First-principles data

formula & system & method & remark & result \\
\hline
clean monoclinic HfO₂(001) slab & F atom (bonded to W, and to Hf of the surface; F-W 2.15 Å, F-surface Hf 2.13 Å) of intact adsorbed WF6, coverage 0.95 per nm² & HSE06 ΔSCF on r²SCAN+rVV10 geometries & its lab check passed, but had no case like this; the surface is metastable, as it has a lower form; at best metastable, as a reacted form is lower; a bond of the surface opens & BE(F 1s) relative to E_vac of the surface prior to adsorption (single-line experimental calibration) 691.21 eV \\
bare (101) surface of anatase TiO₂ & F atom (bonded to Si; one of 2 alike) of intact adsorbed SiF4, coverage 0.86 per nm² & PBEsol ΔSCF on r²SCAN+rVV10 geometries & its lab check passed, but had no case like this; at best metastable, as a reacted form is lower & BE(F 1s) relative to E_vac of the surface prior to adsorption (single-line experimental calibration) 691.48 eV \\
bare Si0.5Ge0.5(100), with buckled dimers (p(2×2)) & F atom (in BF2; bonded to B; one of 2 alike) of reacted BF3 (split into BF2 (on Ge) and F (on Si)), coverage 0.82 per nm² & HSE06 ΔSCF on r²SCAN+rVV10 geometries & its lab check passed, but had no case like this; one random arrangement of the alloy; other products may be lower & BE(F 1s) relative to E_vac of the surface prior to adsorption (single-line experimental calibration) 692.08 eV \\
clean hexagonal La₂O₃(0001) & F atom (in F4S; bonded to S; F-S 1.58 Å) of reacted SF6 (split into F4S (on La) and 2 × F (on La)), coverage 0.83 per nm² & HSE06 ΔSCF on r²SCAN+rVV10 geometries & its lab check passed, but had no case like this; other products may be lower; a little less sure, as it converged slowly & BE(F 1s) relative to E_vac of the surface prior to adsorption (single-line experimental calibration) 692.87 eV \\
bare, unpassivated (100) MgO & F atom (bonded to 5 Mg of the surface) of reacted hexafluorobutadiene (split into C4F5 (on Mg and O) and F (on Mg)), coverage 0.71 per nm² & r²SCAN ΔSCF on r²SCAN+rVV10 geometries & its lab check passed, but had no case like this; other products may be lower & BE(F 1s) relative to E_vac of the surface prior to adsorption (single-line experimental calibration) 690.34 eV \\
bare Ta(110) & F atom (bonded to 3 Ta of the surface) of reacted SiF4 (split into F3Si (on Ta) and F (on Ta)), coverage 0.81 per nm² & RPBE ΔSCF on r²SCAN+rVV10 geometries & its lab check passed, but had no case like this; other products may be lower & F 1s core-level binding energy relative to EF (calibrated against one experimental peak) 685.33 eV \\
hydroxylated wurtzite ZnO(101̄0) with 3.0 terminal OH, 3.0 bridging OH and 3.0 H₂O per nm² & F atom (in F6Mo; bonded to Mo, and to Zn of the surface; one of 3 alike) of reacted MoF6 (turned into F6MoO (with O from the slab, on Zn)), coverage 0.75 per nm² & r²SCAN ΔSCF on r²SCAN+rVV10 geometries & its lab check passed, but had no case like this; other products may be lower & BE(F 1s) relative to E_vac of the surface prior to adsorption (single-line experimental calibration) 688.99 eV \\
AlN(0001), with three F for every four top Al atoms & surface F atom (bonded to Al; 0.1 Å below the adsorbate-free surface's top heavy atom; one of 4 alike) beside intact adsorbed TiCl4, coverage 1.00 per nm² & HSE06 ΔSCF on r²SCAN+rVV10 geometries & its lab check passed, but had no case like this; the slab has an unscreened polarization field; the slab's own field lowers the top's lines by roughly 0.55 eV against the substrate's; a bond of the surface opens & BE(F 1s) relative to E_vac of the surface prior to adsorption (single-line experimental calibration) 689.95 eV \\
bare In0.5Ga0.5As(110) & F atom (bonded to As of the surface) of reacted XeF2 (split into Xe (with no bond to the surface), F (on Ga) and F (on As)), coverage 0.69 per nm² & r²SCAN ΔSCF on r²SCAN+rVV10 geometries & its lab check passed, but had no case like this; the alloy is an ordered stand-in; other products may be lower & BE(F 1s) relative to E_vac of the surface prior to adsorption (single-line experimental calibration) 689.26 eV \\
HfO₂ on InGa₃Zn₂O₈ (both amorphous) & added F atom (bonded to 1 Zn at 2.02 Å and 1 Hf at 2.04 Å with an angle of 122°; 0.5 Å into the amorphous HfO2 from the interface) at an O vacancy with added 2 F (charge +2; 1.5 Å into the amorphous HfO2 from the interface) in a stack & r²SCAN ΔSCF on HSE06 geometries & atoms' shifts narrowly missed their lab check; one small model of the interface; includes a wider rearrangement of the stack & core-level F 1s binding energy (on a scale that puts the mean O 1s line of the amorphous HfO2 at 531 eV, calibrated to one measured line of each element) 685.60 eV \\
clean monoclinic ZrO₂(1̄11) slab & F atom (bonded to Zr of the surface) of reacted SiMe3F (split into C3H9Si (on O) and F (on Zr)), coverage 0.75 per nm² & HSE06 ΔSCF on r²SCAN+rVV10 geometries & its lab check passed, but had no case like this; other products may be lower & BE(F 1s) relative to E_vac of the surface prior to adsorption (single-line experimental calibration) 688.92 eV \\
F-covered Si(100)-p(2×1) with all dimers doubly occupied (one F per dimer Si) & F atom (bonded to Si of the surface; one of 3 alike) of reacted ClF3 (split into Cl (on Si) and 3 × F (on Si)), coverage 0.85 per nm² & HSE06 ΔSCF on r²SCAN+rVV10 geometries & other products may be lower & BE(F 1s) relative to E_vac of the surface prior to adsorption (single-line experimental calibration) 692.29 eV \\
HfO₂/SiO₂/Si(001) stack with La doping in the dielectric & added F atom (bonded to 1 Si at 1.66 Å and 2 La at 2.67 to 2.68 Å; at the SiO2/HfO2 interface nearest the channel's upper face) at an O vacancy with added F (charge +1; at the SiO2/HfO2 interface nearest the channel's upper face) in a stack & PBEsol ΔSCF on HSE06 geometries & atoms' shifts narrowly missed their lab check; one small model of the interface; a final state kept from drawing electrons into an empty level & Si-VBM-referenced F 1s binding energy Eb with single-line calibration to experiment 687.87 eV \\
bixbyite-phase In₂O₃ (111) surface after fluorination (3.4 × 10¹⁴ bridging F atoms/cm²) & F atom (in C5HF6O2; bonded to C; one of 6 alike) of reacted hexafluoroacetylacetone (enol) (split into C5HF6O2 (on In) and H (on O)), coverage 0.56 per nm² & PBEsol ΔSCF on r²SCAN+rVV10 geometries & its lab check passed, but had no case like this; other products may be lower & BE(F 1s) relative to E_vac of the surface prior to adsorption (single-line experimental calibration) 693.50 eV \\
bare (111)-oriented aluminum surface & F atom (bonded to Al of the surface; one of 3 alike) of reacted SF6 (split into F3S (with no bond to the surface) and 3 × F (on Al)), coverage 0.91 per nm² & PBEsol ΔSCF on r²SCAN+rVV10 geometries & its lab check passed, but had no case like this; other products may be lower & F 1s core-level binding energy relative to EF (calibrated against one experimental peak) 683.98 eV \\
bare (100)-oriented germanium surface with asymmetric dimers in a primitive (2×2) pattern & F atom (bonded to W; one of 5 alike) of intact adsorbed WF6, coverage 0.78 per nm² & r²SCAN ΔSCF on r²SCAN+rVV10 geometries & its lab check passed, but had no case like this; partly dissociated, with a bond stretched by over 18%; less sure, as electrons probably drifted into a level that the hole pulls down & BE(F 1s) relative to E_vac of the surface prior to adsorption (single-line experimental calibration) 689.95 eV \\
(111) face of TiN with a full O adlayer, one-third H-capped, occupying the positions of the missing next N layer & F atom (in CHF2; bonded to C; accepting an H bond from O; one of 2 alike) of reacted CF2 (turned into CHF2 (with H from the slab, on O)), coverage 1.08 per nm² & r²SCAN ΔSCF on r²SCAN+rVV10 geometries & its lab check passed, but had no case like this; an idealized termination; other products may be lower; the hole is probably overscreened in this small cell & F 1s core-level binding energy relative to EF (calibrated against one experimental peak) 688.01 eV \\
bare, unpassivated (101̄0) GaN & F atom (bonded to Si; one of 2 alike) of intact adsorbed SiF4, coverage 1.01 per nm² & r²SCAN ΔSCF on r²SCAN+rVV10 geometries & its lab check passed, but had no case like this; partly dissociated, with a bond stretched by over 18% & BE(F 1s) relative to E_vac of the surface prior to adsorption (single-line experimental calibration) 691.50 eV \\
bare Cu(111) & F atom (bonded to Si; one of 2 alike) of intact adsorbed SiF2, coverage 1.14 per nm² & PBEsol ΔSCF on r²SCAN+rVV10 geometries & its lab check passed, but had no case like this & F 1s core-level binding energy relative to EF (calibrated against one experimental peak) 685.51 eV \\
Al₂O₃ on InGaZnO₄ (both amorphous) & added F atom (bonded to 1 Al at 1.81 Å and 1 Ga at 1.91 Å with an angle of 120°; 0.9 Å into the amorphous Al2O3 from the interface) at an O vacancy with added F (charge +1; 0.9 Å into the amorphous Al2O3 from the interface) in a stack & PBEsol ΔSCF on HSE06 geometries & atoms' shifts narrowly missed their lab check; one small model of the interface; includes a wider rearrangement of the stack; atoms move off their sites & core-level F 1s binding energy (on a scale that puts the mean O 1s line of the amorphous Al2O3 at 531 eV, calibrated to one measured line of each element) 686.40 eV \\
clean (001)-oriented C54 TiSi₂ surface & F atom (bonded to C, and to Ti of the surface) of intact adsorbed CF3, coverage 0.64 per nm² & r²SCAN ΔSCF on r²SCAN+rVV10 geometries & its lab check passed, but had no case like this; the thin slab distorts; the surface is metastable, as it has a lower form & F 1s core-level binding energy relative to EF (calibrated against one experimental peak) 687.29 eV \\
β-Si3N4(0001) with 6.0 F and 6.0 NH per nm² & surface F atom (bonded to Si, and to Al of the adsorbate; level with the adsorbate-free surface's top heavy atom) beside intact adsorbed AlEt3, coverage 0.67 per nm² & HSE06 ΔSCF on r²SCAN+rVV10 geometries & its lab check passed, but had no case like this; at best metastable, as a reacted form is lower & BE(F 1s) relative to E_vac of the surface prior to adsorption (single-line experimental calibration) 692.44 eV \\
clean, distorted cubic TaN(100) surface & F atom (bonded to C; one of 3 alike) of intact adsorbed CF3COOH, coverage 0.65 per nm² & RPBE ΔSCF on r²SCAN+rVV10 geometries & its lab check passed, but had no case like this; the thin slab distorts; the surface is metastable, as it has a lower form; the slab is probably too thin, so it may be 0.4 eV off & F 1s core-level binding energy relative to EF (calibrated against one experimental peak) 688.00 eV \\
amorphous HfO2 on monolayer WSe2 & added F atom (bonded to 1 Hf at 1.91 Å; at the interface) at a Se vacancy with added 2 F (charge -2; 1.2 Å into the monolayer WSe2 from the interface) in a stack & HSE06 ΔSCF on HSE06+D3(BJ) geometries & atoms' shifts narrowly missed their lab check; one small model of the interface & F 1s binding energy referenced to the valence band maximum of monolayer WSe₂, single-line calibrated 682.81 eV \\